Computed values

* Ni$_{3}$Ag$_{2}$Cu$_{2}$ (space group No. 12), using the Pd$_{3}$Ag$_{2}$Cu$_{2}$ cell parameters: DFT-PBEsol bulk modulus B$_{0}$ 73 GPa
* Ti$_{4}$PbSiC$_{2}$ (space group No. 187): DFT-HSE06 bulk modulus B$_{0}$ 159 GPa
* Cs$_{2}$LiLuI$_{6}$ (space group No. 225): PET-OMAD-S (machine-learned potential) bulk modulus B$_{0}$ 14 GPa
* Y$_{3}$Te$_{2}$S$_{2}$ (space group No. 12): PET-MAD-S 1.6 (machine-learned potential) bulk modulus B$_{0}$ 45 GPa
* ZnHg$_{2}$STe$_{2}$ (space group No. 156): SG4 bulk modulus B$_{0}$ 46 GPa
* NaLiZnS2 (space group Cm), on the lattice of NaLiMnS2: DFT-r2SCAN bulk modulus B$_{0}$ 37 GPa
* InSeF (space group No. 12): SevenNet-0+D3(BJ) (machine-learned potential) bulk modulus B$_{0}$ 41 GPa
* Bi$_{2}$S$_{2}$Se (space group No. 166): rev-vdW-DF2 bulk modulus B$_{0}$ 35 GPa
* Pb3Sn2HgS6 (space group C2/m): PET-MAD-S 1.6 (machine-learned potential) bulk modulus B$_{0}$ 29 GPa
* Mn$_{2}$Pt$_{2}$Ni$_{7}$ (space group No. 12): PET-OMat-S (machine-learned potential) bulk modulus B$_{0}$ 175 GPa
* RuCo$_{3}$Ge$_{3}$Si (space group No. 146): PET-OMat-S (machine-learned potential) bulk modulus B$_{0}$ 159 GPa
* HfWCN (space group No. 156): MACE-MPA-0 (machine-learned potential) bulk modulus B$_{0}$ 255 GPa
* TaAg$_{3}$ (space group No. 225): DFT-r2SCAN bulk modulus B$_{0}$ 152 GPa
* WPd3 (space group P4/mmm): MACE-MPA-0 (machine-learned potential) bulk modulus B$_{0}$ 203 GPa
* Hf2OsAl3 (space group P63/mmc): DFT-PBEsol bulk modulus B$_{0}$ 163 GPa
* WRh$_{3}$ (space group No. 194): DFT-r2SCAN bulk modulus B$_{0}$ 313 GPa
* TcCuF$_{6}$ (space group No. 148): PET-MAD-S 1.6 (machine-learned potential) bulk modulus B$_{0}$ 35 GPa
* SrLi$_{2}$SiTe$_{4}$ (space group No. 23): SOGGA bulk modulus B$_{0}$ 30 GPa
* ReCoIn (space group I4mm): DFT (LDA) bulk modulus B$_{0}$ 210 GPa
* C$_{6}$H$_{12}$N$_{4}$O$_{8}$Ge (space group No. 2): rVV10 bulk modulus B$_{0}$ 12 GPa
* CdO (space group Fm-3m): DFT (LDA) bulk modulus B$_{0}$ 165 GPa [measured: bulk modulus 148 GPa (monteponite, isothermal)]
* CsRbLa$_{2}$O$_{4}$ (space group No. 187): SevenNet-l3i5 (machine-learned potential) bulk modulus B$_{0}$ 63 GPa
* LuNi6Se8 (space group Fm-3m): DFT-PBEsol bulk modulus B$_{0}$ 77 GPa
* Hf$_{6}$CuAuAl$_{4}$ (space group No. 139): DFT-r2SCAN bulk modulus B$_{0}$ 124 GPa